Simulation summary

[r2SCAN on r2SCAN+rVV10 geometries] organosilicate glass (SiCOH) with 25% of the bridging O atoms replaced by CH₂ (Si₃₂C₁₆O₄₈H₃₂ supercell), reaction Si-C + HBr → Si-Br + H-C of one molecule with one Si-C bond, one typical bond, r = 1.84 Å, θ(Si–C–X) = 110°/110°/110°, nearest neighbors of attacked Si: 3 O and 1 C, of leaving C: 2 H and 2 Si (remark: not checked against measurements; the glass is a bond-switching model): ΔE(free molecule + empty glass → pre-reaction complex) = -0.27 eV